DFT results

Formula; Symmetry; Case; Method; Remark; Result
Al2Cu; C2/m; (100) face, 15.9 Å film; LDA; -; mean density of states in a window of roughly ±0.2 eV centred on EF 0.383 states/eV per atom
Al; -; (001) face, 4.0 Å film; WC; -; mean density of states in a window of roughly ±0.2 eV centred on EF 0.535 states/eV per atom
PtAu; P-6m2; (11-20) face, 8.3 Å film; PBEsol; doubtful; mean density of states in a window of roughly ±0.2 eV centred on EF 0.820 states/eV per atom
Mg3Sc; Pm-3m; (111) face, 5.2 Å film; WC; -; mean density of states in a window of roughly ±0.2 eV centred on EF 1.332 states/eV per atom
CeRu2Si2; I4/mmm; (100) face, 8.3 Å film; PBEsol; -; "mean density of states in a window of roughly ±0.2 eV centred on EF 1.437 states/eV per atom; near-EF spin polarization 19.13 %; max. atomic spin moment ms 0.226 Bohr magnetons"
CuO; -; (101) film, about 8 Å thick; AM05; -; mean density of states in a window of roughly ±0.2 eV centred on EF 0.668 states/eV per atom
ZrN; P63/mmc; (10-10) face, 5.5 Å film; WC; doubtful; mean density of states in a window of roughly ±0.2 eV centred on EF 0.420 states/eV per atom
CoCu2; P-3m1; -; WC; -; "mean density of states in a window of roughly ±0.2 eV centred on EF 0.788 states/eV per atom; ⟨vF⟩ 3.956 10⁵ m/s; near-EF spin polarization -56.38 %; max. atomic spin moment ms 1.614 Bohr magnetons"